Calculated properties

crystal	space group	theory	E_f [eV atom⁻¹]	observed
Cu16SnSi7O24	P1	B3LYP	-1.6	-
Ba4Hf3O10	I4/mmm	r2SCAN	-3.6	-
TaRh	Pmma	r2SCAN	-0.5	-
monoclinic BaFe2Se3	Pm, monoclinic	r2SCAN+rVV10	-1.1	-
monoclinic Sr3In8SiI32	C2/m, monoclinic	optB86b-vdW	-0.7	-
PdAuRe2N4	Pmmm	r2SCAN	0.2	-
triclinic VS	P1, triclinic	r2SCAN	-1.1	VS (B8, P63/mmc): formation enthalpy = -0.974 eV/atom (298 K)
tetragonal AgInSiS4	I-4, tetragonal	r2SCAN	-0.7	-